We ran transition-state theory on RPBE//r2SCAN+rVV10 on the etch step PF3(g) → F (on 1 In) + PF2 (on 1 P) (PF3 breaking its P-F bond) on InP(110) at zero adsorbate coverage (periodic surface cell, 1.47 nm² in area) (remark: not checked against measurements; the saddle may be that of another motion) and found that its log10 of the reaction rate per free site (s⁻¹) from the gas at 1 Torr and 25 °C is -10.8, its log10 of the reaction rate per free site (s⁻¹) from the gas at 1 Torr and 250 °C is -5.5 and its log10 of the reaction rate per free site (s⁻¹) from the gas at 1 Torr and 600 °C is -2.5.

When the reaction SnH4(g) + H* → SnH3* + H2(g) (exchange with a surface group; the molecule's Sn atom gives one of its own H atoms to the leaving group, and takes the surface's) at a surface Si atom on H/Si(111) (simulation box cross-sectional area: 1.15 nm2) is calculated with transition-state theory on RPBE//r2SCAN+rVV10 (remark: not checked against measurements), the log10 of the reaction rate per free site (s⁻¹) from the gas phase at 1 Torr and 400 °C is -10.2, the log10 of the reaction rate per free site (s⁻¹) from the gas phase at 1 Torr and 600 °C is -6.7, the log10 of the reaction rate per free site (s⁻¹) from the gas phase at 1 Torr and 800 °C is -4.4 and the log10 of the reaction rate per free site (s⁻¹) from the gas phase at 1 Torr and 1000 °C is -2.8.

We ran transition-state theory on rev-vdW-DF2//r2SCAN+rVV10 on the etch step O3(g) → O (on 1 S) + O2 (near the surface, with no covalent bond to it) (O3 breaking its O-O bond) on monolayer WS2 (1.39 nm² cell) (remark: not checked against measurements; a spin crossing wasn't calculated) and found that its log10 of the reaction rate per free site (s⁻¹) from the gas at 1 Torr and 25 °C is -4.4, its log10 of the reaction rate per free site (s⁻¹) from the gas at 1 Torr and 250 °C is -1.2, its log10 of the reaction rate per free site (s⁻¹) from the gas at 1 Torr and 600 °C is 0.7, its log10 of the surface reaction rate constant in s⁻¹ at 25 °C, from the adsorbed state is 2.5 and its log10 of the surface reaction rate constant in s⁻¹ at 250 °C, from the adsorbed state is 6.9.

We ran transition-state theory on r2SCAN+rVV10 on the reaction O-H* + SiMe2Cl2 → O-SiMe2Cl* + HCl (first ligand exchange) on (101) surface of α-cristobalite SiO2 with 4.9 Q³ silanols per nm² (simulation box cross-sectional area: 1.63 nm2) (remark: this method missed its lab check on barriers) and found that its log10 of the reaction rate per free site (s⁻¹) from the gas phase at 1 Torr and 100 °C is -5.6, its log10 of the reaction rate per free site (s⁻¹) from the gas phase at 1 Torr and 200 °C is -4.4, its log10 of the reaction rate per free site (s⁻¹) from the gas phase at 1 Torr and 300 °C is -3.6, its log10 of the reaction rate per free site (s⁻¹) from the gas phase at 1 Torr and 400 °C is -3.0, its base-10 logarithm of the forward reaction rate constant (s⁻¹) from the adsorbed complex at 100 °C is 0.2 and its base-10 logarithm of the forward reaction rate constant (s⁻¹) from the adsorbed complex at 200 °C is 2.7.

When the reaction TiCl4 → TiCl3* + Cl* (dissociative adsorption) on monolayer MoS2, with one top S in 16 missing (1.40 nm² cell) is calculated with transition-state theory on rev-vdW-DF2//r2SCAN+rVV10 (remark: r2SCAN+rVV10 missed its lab check on barriers; a spin crossing wasn't calculated; its electronic state is in doubt; the saddle may be that of another motion), the log10 of the reaction rate per free site in s⁻¹ from the gas at 1 Torr and 100 °C is -6.4, the log10 of the reaction rate per free site in s⁻¹ from the gas at 1 Torr and 200 °C is -4.9, the log10 of the reaction rate per free site in s⁻¹ from the gas at 1 Torr and 300 °C is -3.9, the log10 of the reaction rate per free site in s⁻¹ from the gas at 1 Torr and 400 °C is -3.2, the log10 of the surface reaction rate constant in s⁻¹, starting from the adsorbed state, at 100 °C is -0.6 and the log10 of the surface reaction rate constant in s⁻¹, starting from the adsorbed state, at 200 °C is 1.9.

When the etch step CF3I(g) → CF3 (on 1 O) + I (on 1 Ge) (CF3I breaking its C-I bond) on pristine rutile GeO2(110) (simulation box with 1.07 nm² in-plane area) is calculated with transition-state theory on rev-vdW-DF2//r2SCAN+rVV10 (remark: not checked against measurements; sensitive to the slab's thickness), the log10 of the reaction rate per free site in s⁻¹ from the gas phase at 1 Torr and 25 °C is -16.8, the log10 of the reaction rate per free site in s⁻¹ from the gas phase at 1 Torr and 250 °C is -9.0, the log10 of the reaction rate per free site in s⁻¹ from the gas phase at 1 Torr and 600 °C is -4.7, the log10 k (k in s⁻¹, reaction from the adsorbed state, 25 °C) is -15.8, the log10 k (k in s⁻¹, reaction from the adsorbed state, 250 °C) is -3.6 and the log10 k (k in s⁻¹, reaction from the adsorbed state, 600 °C) is 2.9.

We ran transition-state theory on r2SCAN+rVV10 on the etch step CF4(g) → CF3 (near the surface, with no covalent bond to it) + F (on 3 Co) (CF4 breaking its C-F bond) on adsorbate-free Co(0001) (periodic surface cell, 0.84 nm² in area) (remark: not checked against measurements) and found that its log10 of the reaction rate per free site (s⁻¹) from the gas at 1 Torr and 25 °C is -18.8, its log10 of the reaction rate per free site (s⁻¹) from the gas at 1 Torr and 250 °C is -9.1, its log10 of the reaction rate per free site (s⁻¹) from the gas at 1 Torr and 600 °C is -3.7, its log10 of the surface reaction rate constant in s⁻¹ at 25 °C, from the adsorbed state is -12.1 and its log10 of the surface reaction rate constant in s⁻¹ at 250 °C, from the adsorbed state is -1.3.

When the etch step (*Ge)Ge(OH)3 + HF(g) → *GeH + GeF(OH)3(g) (HF breaking the last Ge-Ge back bond; once the site has reacted with 2 H2O) on Ge(111), with one H on each top Ge atom (1.25 nm² cell) is calculated with transition-state theory on rev-vdW-DF2//r2SCAN+rVV10 (remark: r2SCAN+rVV10 missed its lab check on barriers), the log10 of the reaction rate per free site in s⁻¹ from the gas phase at 1 Torr and 25 °C is -18.5, the log10 of the reaction rate per free site in s⁻¹ from the gas phase at 1 Torr and 250 °C is -9.6, the log10 of the reaction rate per free site in s⁻¹ from the gas phase at 1 Torr and 600 °C is -4.7, the log10 k (k in s⁻¹, reaction from the adsorbed state, 25 °C) is -16.3, the log10 k (k in s⁻¹, reaction from the adsorbed state, 250 °C) is -4.0 and the log10 k (k in s⁻¹, reaction from the adsorbed state, 600 °C) is 2.6.

We ran transition-state theory on rev-vdW-DF2//r2SCAN+rVV10 on the reaction H2(g) → H* + H* (dissociative adsorption) at the two atoms of one dimer (bare As and bare As) on clean AlAs(001) with the c(4×4)β reconstruction (mid-block dimer, 1.28 nm² periodic cell) (remark: r2SCAN+rVV10 missed its lab check on barriers) and found that its log10 of the reaction rate per free site in s⁻¹ from the gas at 1 Torr and 400 °C is -11.0, its log10 of the reaction rate per free site in s⁻¹ from the gas at 1 Torr and 550 °C is -8.2 and its log10 of the reaction rate per free site in s⁻¹ from the gas at 1 Torr and 700 °C is -6.3.

When the reaction Si-N-H* + AlMe3 → Si-N-AlMe2* + CH4 (next cycle's ligand exchange; following N-H* + SiCl4 → N-SiCl3* + HCl and then N-SiCl3* + NH3 → N-SiCl2(NH2)* + HCl and then N-SiCl2(NH2)* + NH3 → N-SiCl(NH2)2* + HCl and then N-SiCl(NH2)2* + NH3 → N-Si(NH2)3* + HCl; the grafted Si is bonded to one NH of the surface) on β-Si3N4(0001) with 6.0 NH2 and 6.0 NH per nm² (1.50 nm² cell) is calculated with transition-state theory on r2SCAN+rVV10 (remark: this method missed its lab check on barriers), the log10 of the reaction rate per free site (s⁻¹) from the gas phase at 1 Torr and 400 °C is 2.4, the base-10 logarithm of the forward reaction rate constant (s⁻¹) from the adsorbed complex at 100 °C is -3.2, the base-10 logarithm of the forward reaction rate constant (s⁻¹) from the adsorbed complex at 200 °C is 0.0, the base-10 logarithm of the forward reaction rate constant (s⁻¹) from the adsorbed complex at 300 °C is 2.0 and the base-10 logarithm of the forward reaction rate constant (s⁻¹) from the adsorbed complex at 400 °C is 3.5.

When the ligand transfer F* + SiFCl3 → Cl* + SiF2Cl2, which hands Cl to a top Li atom (originally bonded to 5 F) on LiF(100) (1.18 nm² cell) is calculated with transition-state theory on RPBE//r2SCAN+rVV10 (remark: r2SCAN+rVV10 missed its lab check on barriers; a lower path may exist; the saddle may be that of another motion), the log10 of the reaction rate per free site (s⁻¹) from the gas at 1 Torr and 150 °C is -14.1, the log10 of the reaction rate per free site (s⁻¹) from the gas at 1 Torr and 250 °C is -11.3 and the log10 of the reaction rate per free site (s⁻¹) from the gas at 1 Torr and 350 °C is -9.3.

We ran transition-state theory on r2SCAN+rVV10 on the etch step (*N)(*O)2SiF + HF(g) → (*N)(*O)SiF2 + *OH (HF breaking the Si-O back bond) on amorphous Si2N2O with 1.7 NH2, 3.4 OH and 3.4 NH per nm² (at the Si that starts bonded to F at 1.59, O at 1.62, O at 1.62 and N at 1.70 Å, whose 1.62 Å bond breaks, 1.18 nm² cell) (remark: this method missed its lab check on barriers; a higher saddle may lie on the way; its edge-sharing tetrahedra may be unusually reactive; one patch of a glass that a learned potential made; one site of one small amorphous model; the surface is metastable, as it has a lower form) and found that its log10 of the reaction rate per free site in s⁻¹ from the gas phase at 1 Torr and 250 °C is -0.1, its log10 of the reaction rate per free site in s⁻¹ from the gas phase at 1 Torr and 600 °C is 1.0, its log10 k (k in s⁻¹, reaction from the adsorbed state, 25 °C) is -5.4, its log10 k (k in s⁻¹, reaction from the adsorbed state, 250 °C) is 2.4 and its log10 k (k in s⁻¹, reaction from the adsorbed state, 600 °C) is 6.6.

We ran transition-state theory on RPBE//r2SCAN+rVV10 on the reaction O-H* + GeCl4 → O-GeCl3* + HCl (first ligand exchange) on hydroxylated α-Al2O3(0001) slab carrying 15.3 bridging OH groups per square nanometre (simulation box cross-sectional area: 1.37 nm2) (remark: r2SCAN+rVV10 missed its lab check on barriers; this method's largest rise lies between other states) and found that its log10 of the reaction rate per free site (s⁻¹) from the gas phase at 1 Torr and 100 °C is -15.4, its log10 of the reaction rate per free site (s⁻¹) from the gas phase at 1 Torr and 200 °C is -11.9, its log10 of the reaction rate per free site (s⁻¹) from the gas phase at 1 Torr and 300 °C is -9.6 and its log10 of the reaction rate per free site (s⁻¹) from the gas phase at 1 Torr and 400 °C is -7.9.

We ran transition-state theory on HSE06-D3(BJ)//r2SCAN+rVV10 on the reaction Zn(C2H5)2(g) → ZnC2H5* + C2H5* (dissociative adsorption) at two atoms of one trimer (bare As and bare As) on (2×2) reconstruction of clean GaAs(111)B (slab model with a 1.66 nm² lateral cell) (remark: r2SCAN+rVV10 missed its lab check on barriers) and found that its log10 of the reaction rate per free site in s⁻¹ from the gas at 1 Torr and 400 °C is 0.1, its log10 of the reaction rate per free site in s⁻¹ from the gas at 1 Torr and 550 °C is 0.2, its log10 of the reaction rate per free site in s⁻¹ from the gas at 1 Torr and 700 °C is 0.3, its log10 of the surface reaction rate constant in s⁻¹, starting from the adsorbed state, at 400 °C is 7.7, its log10 of the surface reaction rate constant in s⁻¹, starting from the adsorbed state, at 550 °C is 8.5 and its log10 of the surface reaction rate constant in s⁻¹, starting from the adsorbed state, at 700 °C is 9.1.

We ran transition-state theory on RPBE//r2SCAN+rVV10 on the ligand transfer F* + SOCl2 → Cl* + SOFCl, which hands Cl to a top Zn atom (originally bonded to 5 F) on ZnF2(110) (1.65 nm² cell) (remark: r2SCAN+rVV10 missed its lab check on barriers; a lower path may exist) and found that its log10 of the reaction rate per free site (s⁻¹) from the gas at 1 Torr and 150 °C is -7.9, its log10 of the reaction rate per free site (s⁻¹) from the gas at 1 Torr and 250 °C is -6.2 and its log10 of the reaction rate per free site (s⁻¹) from the gas at 1 Torr and 350 °C is -5.0.

When the ligand transfer F* + HCl → Cl* + HF, which hands Cl to a top Sn atom (originally bonded to 5 O and 1 F) on fluorinated rutile SnO2(110) slab with 9.3 surface F per nm² (periodic surface cell, 1.29 nm² in area) is calculated with transition-state theory on rev-vdW-DF2//r2SCAN+rVV10 (remark: r2SCAN+rVV10 missed its lab check on barriers; sensitive to the slab's thickness), the log10 of the reaction rate per free site (s⁻¹) from the gas at 1 Torr and 150 °C is -4.3, the log10 of the reaction rate per free site (s⁻¹) from the gas at 1 Torr and 250 °C is -3.0, the log10 of the reaction rate per free site (s⁻¹) from the gas at 1 Torr and 350 °C is -2.1, the log10 of the surface reaction rate constant in s⁻¹ at 150 °C, from the adsorbed state is 1.8, the log10 of the surface reaction rate constant in s⁻¹ at 250 °C, from the adsorbed state is 3.6 and the log10 of the surface reaction rate constant in s⁻¹ at 350 °C, from the adsorbed state is 4.8.

When the ligand transfer F* + SiBr4 → Br* + SiFBr3, which hands Br to a top In atom (originally bonded to 3 O and 3 F) on fluorinated (111) facet of bixbyite In2O3 carrying 3.4 F per square nanometre (periodic surface cell, 1.78 nm² in area) is calculated with transition-state theory on r2SCAN+rVV10 (remark: this method missed its lab check on barriers; a higher saddle may lie on the way; a lower path may exist; the barrier may be largely the molecule's release from another site), the log10 of the reaction rate per free site (s⁻¹) from the gas at 1 Torr and 150 °C is -2.2, the log10 of the reaction rate per free site (s⁻¹) from the gas at 1 Torr and 250 °C is -1.6 and the log10 of the reaction rate per free site (s⁻¹) from the gas at 1 Torr and 350 °C is -1.3.

We ran transition-state theory on r2SCAN+rVV10 on the reaction O-AlMeCl* + H2O → O-AlCl(OH)* + CH4 (co-reactant's ligand exchange; following O-H* + AlMe2Cl → O-AlMeCl* + CH4; the grafted Al is bonded to one O and one OH of the surface) on hydroxylated m-HfO2(-111) with 2.3 terminal and 2.3 bridging OH groups per nm² (slab model with a 1.31 nm² lateral cell) (remark: this method missed its lab check on barriers; a higher saddle may lie on the way; a lower path may exist; the barrier may be largely the molecule's release from another site) and found that its log10 of the reaction rate per free site in s⁻¹ from the gas at 1 Torr and 400 °C is -0.6, its log10 of the surface reaction rate constant in s⁻¹, starting from the adsorbed state, at 100 °C is -9.8, its log10 of the surface reaction rate constant in s⁻¹, starting from the adsorbed state, at 200 °C is -5.0, its log10 of the surface reaction rate constant in s⁻¹, starting from the adsorbed state, at 300 °C is -1.9 and its log10 of the surface reaction rate constant in s⁻¹, starting from the adsorbed state, at 400 °C is 0.3.

We ran transition-state theory on HSE06-D3(BJ)//r2SCAN+rVV10 on the etch step PF3(g) → F (on 1 Si) + PF2 (on 1 Ge) (PF3 breaking its P-F bond) on Si0.5Ge0.5(100)-p(2×2) buckled-dimer surface, no adsorbates (simulation box with 1.22 nm² in-plane area) (remark: not checked against measurements; a higher saddle may lie on the way; one random arrangement of the alloy) and found that its log10 of the reaction rate per free site in s⁻¹ from the gas phase at 1 Torr and 250 °C is 3.3, its log10 of the reaction rate per free site in s⁻¹ from the gas phase at 1 Torr and 600 °C is 2.7, its log10 k (k in s⁻¹, reaction from the adsorbed state, 25 °C) is 1.1, its log10 k (k in s⁻¹, reaction from the adsorbed state, 250 °C) is 6.2 and its log10 k (k in s⁻¹, reaction from the adsorbed state, 600 °C) is 8.9.

We ran transition-state theory on RPBE//r2SCAN+rVV10 on the reaction H2O → OH* + H* (dissociative adsorption) on clean (0001) surface of Re (slab model with a 1.05 nm² lateral cell) (remark: r2SCAN+rVV10 missed its lab check on barriers) and found that its log10 of the reaction rate per free site in s⁻¹ from the gas at 1 Torr and 100 °C is -4.3, its log10 of the reaction rate per free site in s⁻¹ from the gas at 1 Torr and 200 °C is -2.9, its log10 of the reaction rate per free site in s⁻¹ from the gas at 1 Torr and 300 °C is -1.9 and its log10 of the reaction rate per free site in s⁻¹ from the gas at 1 Torr and 400 °C is -1.2.

We ran transition-state theory on HSE06-D3(BJ)//r2SCAN+rVV10 on the reaction Al(CH3)3(g) → Al(CH3)2* + CH3* (dissociative adsorption) at two atoms of one trimer (bare As and bare As) on clean InAs(111)B-2×2 (1.92 nm² cell) (remark: r2SCAN+rVV10 missed its lab check on barriers) and found that its log10 of the reaction rate per free site in s⁻¹ from the gas at 1 Torr and 400 °C is -4.4, its log10 of the reaction rate per free site in s⁻¹ from the gas at 1 Torr and 550 °C is -3.5, its log10 of the reaction rate per free site in s⁻¹ from the gas at 1 Torr and 700 °C is -2.9, its log10 of the surface reaction rate constant in s⁻¹, starting from the adsorbed state, at 400 °C is 1.7, its log10 of the surface reaction rate constant in s⁻¹, starting from the adsorbed state, at 550 °C is 3.6 and its log10 of the surface reaction rate constant in s⁻¹, starting from the adsorbed state, at 700 °C is 5.0.

When the etch step (*C)2(*CH)CH + H2O(g) → (*C)2(*CH)C(OH) + H2(g) (H2O replacing H) on diamond(100)-(2×1):H, one H per dimer carbon atom (simulation box with 1.01 nm² in-plane area) is calculated with transition-state theory on HSE06-D3(BJ)//r2SCAN+rVV10 (remark: r2SCAN+rVV10 missed its lab check on barriers), the log10 of the reaction rate per free site in s⁻¹ from the gas phase at 1 Torr and 25 °C is -70.6, the log10 of the reaction rate per free site in s⁻¹ from the gas phase at 1 Torr and 250 °C is -38.2, the log10 of the reaction rate per free site in s⁻¹ from the gas phase at 1 Torr and 600 °C is -20.7 and the log10 k (k in s⁻¹, reaction from the adsorbed state, 25 °C) is -64.5.

When the reaction SiHCl(g) + H* → SiH2Cl* (insertion in a surface bond) at a surface Si atom on H-terminated 3C-SiC(001)-(2×1) (slab model with a 1.52 nm² lateral cell) is calculated with transition-state theory on HSE06-D3(BJ)//r2SCAN+rVV10 (remark: not checked against measurements), the log10 of the reaction rate per free site in s⁻¹ from the gas at 1 Torr and 1100 °C is 4.2, the log10 of the reaction rate per free site in s⁻¹ from the gas at 1 Torr and 1350 °C is 3.9, the log10 of the reaction rate per free site in s⁻¹ from the gas at 1 Torr and 1600 °C is 3.7, the log10 of the surface reaction rate constant in s⁻¹, starting from the adsorbed state, at 1100 °C is 12.0, the log10 of the surface reaction rate constant in s⁻¹, starting from the adsorbed state, at 1350 °C is 12.1 and the log10 of the surface reaction rate constant in s⁻¹, starting from the adsorbed state, at 1600 °C is 12.2.

When the etch step *TiF + HF(g) → *TiF-F + H (on 1 O), where F is shared with Ti (HF splitting its H-F bond) on fluorinated anatase TiO2(101) with terminal F at 5.2 per nm² and bridging F at 5.2 per nm² (at a site with one Ti that starts bonded to O at 1.86, O at 1.93, O at 1.93, O at 1.96, O at 2.00 and F at 1.98 Å, 1.16 nm² cell) is calculated with transition-state theory on r2SCAN+rVV10 (remark: not checked against measurements), the log10 of the reaction rate per free site in s⁻¹ from the gas phase at 1 Torr and 25 °C is -20.3, the log10 of the reaction rate per free site in s⁻¹ from the gas phase at 1 Torr and 250 °C is -10.7, the log10 of the reaction rate per free site in s⁻¹ from the gas phase at 1 Torr and 600 °C is -5.5, the log10 k (k in s⁻¹, reaction from the adsorbed state, 25 °C) is -14.7 and the log10 k (k in s⁻¹, reaction from the adsorbed state, 250 °C) is -3.5.

When the reaction NH3 → NH2* + H* (dissociative adsorption) on clean (111) surface of Au (slab model with a 1.16 nm² lateral cell) is calculated with transition-state theory on r2SCAN+rVV10 (remark: this method missed its lab check on barriers), the log10 of the reaction rate per free site in s⁻¹ from the gas at 1 Torr and 100 °C is -15.6, the log10 of the reaction rate per free site in s⁻¹ from the gas at 1 Torr and 200 °C is -11.7, the log10 of the reaction rate per free site in s⁻¹ from the gas at 1 Torr and 300 °C is -9.2, the log10 of the reaction rate per free site in s⁻¹ from the gas at 1 Torr and 400 °C is -7.4, the log10 of the surface reaction rate constant in s⁻¹, starting from the adsorbed state, at 100 °C is -14.2 and the log10 of the surface reaction rate constant in s⁻¹, starting from the adsorbed state, at 200 °C is -8.7.

When the reaction NH3(g) + CH3* → NH2* + CH4(g) (exchange with a surface group; the molecule's H atom bonds to the surface group's C atom, and the rest of the molecule stays on the surface) at a surface Ga atom on otherwise clean GaN(10-10), with one Mg atom in the nearest like top site that isn't bonded to the site (a neighbouring N bears H, 1.32 nm² cell) is calculated with transition-state theory on RPBE//r2SCAN+rVV10 (remark: not checked against measurements), the log10 of the reaction rate per free site in s⁻¹ from the gas at 1 Torr and 700 °C is -1.3, the log10 of the reaction rate per free site in s⁻¹ from the gas at 1 Torr and 900 °C is -0.7, the log10 of the reaction rate per free site in s⁻¹ from the gas at 1 Torr and 1100 °C is -0.2, the log10 of the surface reaction rate constant in s⁻¹, starting from the adsorbed state, at 700 °C is 5.6, the log10 of the surface reaction rate constant in s⁻¹, starting from the adsorbed state, at 900 °C is 6.9 and the log10 of the surface reaction rate constant in s⁻¹, starting from the adsorbed state, at 1100 °C is 7.8.

We ran transition-state theory on ωB97M-V//r2SCAN+rVV10 on the reaction S-H* + TiCl4 → S-TiCl3* + HCl (first ligand exchange) on zinc-blende ZnS(110) with 2/3 ML molecular H2S and 1/3 ML dissociated H2S (SH + H), ML counted per top Zn (slab model with a 1.22 nm² lateral cell) (remark: r2SCAN+rVV10 missed its lab check on barriers; the reference surface relaxed to a lower form) and found that its log10 of the reaction rate per free site in s⁻¹ from the gas at 1 Torr and 100 °C is -1.7, its log10 of the reaction rate per free site in s⁻¹ from the gas at 1 Torr and 200 °C is -1.2, its log10 of the reaction rate per free site in s⁻¹ from the gas at 1 Torr and 300 °C is -0.8, its log10 of the reaction rate per free site in s⁻¹ from the gas at 1 Torr and 400 °C is -0.6, its log10 of the surface reaction rate constant in s⁻¹, starting from the adsorbed state, at 100 °C is 1.5 and its log10 of the surface reaction rate constant in s⁻¹, starting from the adsorbed state, at 200 °C is 3.8.